Q: What does r2SCAN, on the structure from HSE06, of the electrons alone, at long wavelengths give for orthorhombic TiGeO₄ [Cmmm]?
A: The n_r2SCAN is 2.311 and the birefringence calculated with r²SCAN is 0.270.

Task: estimate the r2SCAN, on the structure from r2SCANh, of the electrons alone, at long wavelengths result for tetragonal MgCdGe₂P₄ [I4̄].
Answer: n_r2SCAN 3.075 and birefringence calculated with r²SCAN 0.040

Task: estimate the r2SCAN, on the structure from HSEsol, of the electrons alone, at long wavelengths result for LiGaGe2Te6 [Cc].
Answer: n_r2SCAN 2.998 and birefringence calculated with r²SCAN 0.163

Task: estimate the r2SCAN, on the structure from HSEsol, of the electrons alone, at long wavelengths result for Rb2HgSnTe4 [I-42m].
Answer: n_r2SCAN 2.685 and birefringence calculated with r²SCAN 0.548

Task: estimate the r2SCAN, on the structure from r2SCANh, of the electrons alone, at long wavelengths result for tetragonal Cd₂SnGeP₄ [I4̄].
Answer: n_r2SCAN 3.263 and birefringence calculated with r²SCAN 0.028

Task: estimate the r2SCAN, on the structure from HSE06, of the electrons alone, at long wavelengths result for orthorhombic yttrium(III) telluride [Fddd].
Answer: n_r2SCAN 2.829 and birefringence calculated with r²SCAN 0.039